Simulation summary

Formula & Functional & Remark & Grain boundary energy [J/m²] & Excess volume per area [Å] \\
\hline
Σ61 (954)[-111] symmetric tilt grain boundary in bcc Mo & r²SCAN & this method missed its lab check & 1.51 & 0.15 \\
the Σ5 (210)[001] symmetric tilt grain boundary in fcc Ag & r²SCAN & this method missed its lab check & 0.581 & 0.32 \\